- ZnSe (F-43m) with Ga on 3.12% of the Zn sites (6.9×10²⁰ cm⁻³), periodic array of neutral dopants, at the undoped r2SCAN lattice, no spin-orbit coupling: LAK on r2SCAN geometries (remark: not checked against measurements; its carriers are neither clearly free nor bound) VBM shift upon doping, with host-core alignment -0.017 eV, band-unfolding weight of the VBM state 99 %, Ga contribution to the valence band maximum 0.3 %, valence band edge spin splitting (minority minus majority) 0.012 eV
- cubic SiC (3C, F-43m) with 6.25% of the silicon atoms replaced by sulfur (3.0×10²¹ cm⁻³), periodic dopant array, charge state q = 0, cell fixed to the undoped r2SCAN lattice, local symmetry 3m, no SOC: DFT-r2SCAN (remark: not checked against measurements; another form is close in energy, and other methods may prefer it) VBM shift upon doping, with host-core alignment -0.095 eV, band-unfolding weight of the VBM state 82 %, S contribution to the valence band maximum 3.4 %
- Br-doped ZnSe (F-43m, 3.4×10²⁰ cm⁻³, 1.56% of Se sites substituted), neutral dopants arranged periodically, fixed undoped r2SCAN cell, without spin-orbit interaction: DFT-r2SCAN (remark: not checked against measurements) VBM shift upon doping, with host-core alignment -0.025 eV, band-unfolding weight of the VBM state 97 %, Br contribution to the valence band maximum 0.3 %, CBM shift upon doping, with host-core alignment -0.040 eV, retained spectral weight at the conduction band minimum (CBM) 99 %, proportion of the CBM wavefunction residing on Br 0.6 %
- HfS2 (P-3m1) with Ta on 4.17% of the Hf sites (6.2×10²⁰ cm⁻³), bulk layered crystal, periodic array of neutral dopants, at the undoped r2SCAN+rVV10 lattice, site symmetry -3m, no spin-orbit coupling: LAK on r2SCAN+rVV10 geometries (remark: not checked against measurements; another form is close in energy, and other methods may prefer it) VBM shift upon doping, with host-core alignment -0.006 eV, band-unfolding weight of the VBM state 100 %, Ta contribution to the valence band maximum 0.1 %, valence band edge spin splitting (minority minus majority) 0.003 eV, CBM shift upon doping, with host-core alignment -0.042 eV, retained spectral weight at the conduction band minimum (CBM) 70 %
- Sn-doped InAs (F-43m, 5.6×10²⁰ cm⁻³, 3.12% of As sites substituted), neutral dopants in a periodic supercell, lattice constants fixed at the undoped r2SCAN+rVV10 values, without SOC: LAK on r2SCAN geometries (remark: not checked against measurements) VBM shift upon doping, with host-core alignment 0.220 eV, band-unfolding weight of the VBM state 76 %, Sn contribution to the valence band maximum 14 %, CBM shift upon doping, with host-core alignment 0.091 eV, retained spectral weight at the conduction band minimum (CBM) 96 %, proportion of the CBM wavefunction residing on Sn 1.1 %
- InSb (F-43m) with Si on 1.56% of the Sb sites (2.3×10²⁰ cm⁻³), periodic array of neutral dopants, at the undoped r2SCAN+rVV10 lattice, no spin-orbit coupling: LAK on r2SCAN geometries (remark: not checked against measurements) VBM shift upon doping, with host-core alignment 0.025 eV, band-unfolding weight of the VBM state 99 %, Si contribution to the valence band maximum 0.9 %, CBM shift upon doping, with host-core alignment 0.022 eV, retained spectral weight at the conduction band minimum (CBM) 100 %, proportion of the CBM wavefunction residing on Si 0.6 %
- P63mc ZnO containing 2.6×10²¹ cm⁻³ of Hf_Zn substitutional defects (6.25% of Zn sites), periodic dopant array, charge state q = 0, cell fixed to the undoped r2SCAN lattice, local symmetry 3m, no SOC: TASK on r2SCAN geometries (remark: not checked against measurements; another form is close in energy, and other methods may prefer it) VBM shift upon doping, with host-core alignment 0.043 eV, band-unfolding weight of the VBM state 62 %, Hf contribution to the valence band maximum 0.1 %, CBM shift upon doping, with host-core alignment -0.339 eV, retained spectral weight at the conduction band minimum (CBM) 93 %, proportion of the CBM wavefunction residing on Hf 2.6 %
- GaP (F-43m) with Zn on 3.12% of the Ga sites (7.7×10²⁰ cm⁻³), periodic array of neutral dopants, at the undoped r2SCAN lattice, no spin-orbit coupling: TASK on r2SCAN geometries (remark: not checked against measurements) VBM shift upon doping, with host-core alignment 0.103 eV, band-unfolding weight of the VBM state 97 %, Zn contribution to the valence band maximum 2.3 %, CBM shift upon doping, with host-core alignment 0.068 eV, retained spectral weight at the conduction band minimum (CBM) 99 %, proportion of the CBM wavefunction residing on Zn 0.7 %
- 1.4×10²¹ cm⁻³ Sn-doped InAlP₂ (P-4m2 host, In-site dopant fraction 12.5%), ordered alloy, periodic dopants in charge state q = 0, undoped lattice parameters from r2SCAN, w/o SOC: HSE06 on r2SCAN geometries (remark: not checked against measurements) VBM shift upon doping, with host-core alignment -0.054 eV, band-unfolding weight of the VBM state 99 %, Sn contribution to the valence band maximum 1.3 %, CBM shift upon doping, with host-core alignment -0.110 eV, retained spectral weight at the conduction band minimum (CBM) 99 %, proportion of the CBM wavefunction residing on Sn 9.6 %
- GaSb (F-43m) with Zn on 1.56% of the Ga sites (2.7×10²⁰ cm⁻³), periodic array of neutral dopants, at the undoped r2SCAN+rVV10 lattice, no spin-orbit coupling: LAK on r2SCAN geometries (remark: not checked against measurements) VBM shift upon doping, with host-core alignment 0.042 eV, band-unfolding weight of the VBM state 98 %, Zn contribution to the valence band maximum 0.8 %, CBM shift upon doping, with host-core alignment 0.029 eV, retained spectral weight at the conduction band minimum (CBM) 98 %, proportion of the CBM wavefunction residing on Zn 0.2 %
- cubic SiC (3C, F-43m) with 3.12% of the carbon atoms replaced by selenium (1.5×10²¹ cm⁻³), neutral dopants arranged periodically, fixed undoped r2SCAN cell, without spin-orbit interaction: DFT-r2SCAN (remark: not checked against measurements) VBM shift upon doping, with host-core alignment -0.085 eV, band-unfolding weight of the VBM state 99 %, Se contribution to the valence band maximum 3.0 %, CBM shift upon doping, with host-core alignment -0.190 eV, retained spectral weight at the conduction band minimum (CBM) 99 %, proportion of the CBM wavefunction residing on Se 2.7 %
- Mg-doped BAs (F-43m, 5.7×10²⁰ cm⁻³, 1.56% of B sites substituted), neutral dopants arranged periodically, fixed undoped r2SCAN cell, without spin-orbit interaction: TASK on r2SCAN geometries (remark: not checked against measurements) VBM shift upon doping, with host-core alignment 0.170 eV, band-unfolding weight of the VBM state 82 %, Mg contribution to the valence band maximum 1.3 %, CBM shift upon doping, with host-core alignment 0.040 eV, retained spectral weight at the conduction band minimum (CBM) 97 %, proportion of the CBM wavefunction residing on Mg 0.2 %
- 3C-SiC (F-43m) at a substitutional V doping level of 7.6×10²⁰/cm³ (1.56% of Si sites), periodic dopant array, charge state q = 0, cell fixed to the undoped r2SCAN lattice, local symmetry -42m, no SOC: DFT-r2SCAN (remark: not checked against measurements; another form is close in energy, and other methods may prefer it) VBM shift upon doping, with host-core alignment -0.049 eV, band-unfolding weight of the VBM state 96 %, V contribution to the valence band maximum 1.0 %, valence band edge spin splitting (minority minus majority) 0.003 eV, CBM shift upon doping, with host-core alignment -0.001 eV, retained spectral weight at the conduction band minimum (CBM) 94 %